Simulation summary

amorphous InGaZnO4 of low density (5.24 g/cm³), O atom (bonded to 3 In at 2.13 to 2.16 Å), defect-free, quenched sample 2; r2SCAN with semicore states (remark: such values missed their lab check; a learned potential made the glass); electric quadrupole coupling constant C_Q of the O-17 nucleus 1.96 MHz
amorphous In-Ga-O with In:Ga = 2:1, O atom (bonded to 2 In and 1 Ga; 3.06 Å from the defect) at an O vacancy (charge +2; the missing O was bonded to 2 In and 2 Ga; nearest metals Ga at 2.2 Å, In at 2.6 Å, In at 2.7 Å, Ga at 2.7 Å and Ga at 3.4 Å); r2SCAN (remark: such values missed their lab check; a learned potential made the glass); electric quadrupole coupling constant C_Q of the O-17 nucleus 4.42 MHz; asymmetry parameter of the nuclear quadrupole interaction 0.34
amorphous In-Ga-O with In:Ga = 1:1, O atom (neighbours Ga at 1.88 Å (which has 4 O), Ga at 2.05 Å (5 O), In at 2.27 Å (6 O), In at 2.44 Å (6 O); 3.56 Å from the defect) at interstitial H (charge -1; as H on metal; nearest metals In at 1.9 Å, In at 2.0 Å, Ga at 2.6 Å, In at 2.9 Å and Ga at 3.4 Å); r2SCAN (remark: such values missed their lab check; a learned potential made the glass; usually not the lowest form at this charge; includes a lasting rearrangement of the glass; the sign means little, as η is near 1); electric quadrupole coupling constant C_Q of the O-17 nucleus -3.78 MHz; asymmetry parameter of the nuclear quadrupole interaction 0.92
a-InGaZnO (In:Ga:Zn = 1:3:2), O atom (bonded to 3 Ga at 1.83 to 2.07 Å), defect-free, quenched sample 1; LAK on r2SCAN geometries (remark: such values missed their lab check; a learned potential made the glass); electric quadrupole coupling constant C_Q of the O-17 nucleus 5.02 MHz
amorphous In-Zn-O with In:Zn = 1:5, O atom (bonded to 4 Zn at 1.91 to 2.06 Å), defect-free, quenched sample 2; HSE06 on r2SCAN geometries (remark: such values missed their lab check; a learned potential made the glass); electric quadrupole coupling constant C_Q of the O-17 nucleus -2.05 MHz
amorphous In-Ga-Zn oxide (In:Ga:Zn = 2:1:1), O atom (bonded to 3 In; 3.77 Å from the defect) at interstitial H (charge +1; as a hydroxyl; nearest metals Zn at 2.2 Å, Ga at 2.4 Å, Zn at 2.4 Å, In at 2.6 Å and In at 2.8 Å); HSE06 on r2SCAN geometries (remark: such values missed their lab check; a learned potential made the glass); electric quadrupole coupling constant C_Q of the O-17 nucleus 4.62 MHz
amorphous In-Ga oxide (In:Ga = 3:1), O atom (bonded to 3 In; 3.07 Å from the defect) at an O vacancy holding one H (charge -1; as H on metal; the missing O was bonded to 2 In and 1 Ga; nearest metals In at 2.0 Å, In at 2.0 Å, In at 3.4 Å, In at 3.4 Å and In at 3.5 Å); r2SCAN (remark: such values missed their lab check; a learned potential made the glass; metals trap two of the electrons, and in HSE06 such forms are almost never as stable as charge +1); electric quadrupole coupling constant C_Q of the O-17 nucleus 5.43 MHz; asymmetry parameter of the nuclear quadrupole interaction 0.10
a-InGaZnO (In:Ga:Zn = 2:1:3), O atom (neighbours Zn at 1.93 Å (which has 4 O), Zn at 1.96 Å (4 O), Zn at 2.00 Å (4 O), In at 2.29 Å (5 O); 2.48 Å from the defect) at an O vacancy (charge +2; the missing O was bonded to 1 In, 1 Ga and 2 Zn; nearest metals Zn at 2.1 Å, Zn at 2.1 Å, In at 2.4 Å, Ga at 2.6 Å and In at 3.0 Å); LAK on r2SCAN geometries (remark: such values missed their lab check; a learned potential made the glass); electric quadrupole coupling constant C_Q of the O-17 nucleus -1.40 MHz; asymmetry parameter of the nuclear quadrupole interaction 0.88
amorphous In-Zn-O with In:Zn = 2:1, O atom (bonded to 3 In and 1 Zn; 3.53 Å from the defect) at interstitial H (charge +1; as a hydroxyl; nearest metals Zn at 2.3 Å, In at 2.6 Å, In at 2.6 Å, Zn at 2.6 Å and In at 2.9 Å); LAK on r2SCAN geometries (remark: such values missed their lab check; a learned potential made the glass); electric quadrupole coupling constant C_Q of the O-17 nucleus 2.33 MHz
amorphous In-Zn-O with In:Zn = 1:2, O atom (bonded to 2 In and 2 Zn at 2.02 to 2.16 Å), defect-free, quenched sample 1; HSE06 on r2SCAN geometries (remark: such values missed their lab check; a learned potential made the glass); electric quadrupole coupling constant C_Q of the O-17 nucleus 1.89 MHz
amorphous In2O3, O atom (bonded to 4 In; 2.72 Å from the defect) at an O vacancy (charge +2; the missing O was bonded to 4 In; nearest metals In at 2.3 Å, In at 2.5 Å, In at 2.5 Å, In at 2.6 Å and In at 3.1 Å); r2SCAN (remark: such values missed their lab check; a learned potential made the glass); electric quadrupole coupling constant C_Q of the O-17 nucleus 2.58 MHz; asymmetry parameter of the nuclear quadrupole interaction 0.21
a-InGaZnO (In:Ga:Zn = 5:1:3), O atom (bonded to 2 In, 1 Ga and 1 Zn at 1.98 to 2.29 Å), defect-free, quenched sample 3; r2SCAN with semicore states (remark: such values missed their lab check; a learned potential made the glass); electric quadrupole coupling constant C_Q of the O-17 nucleus 2.59 MHz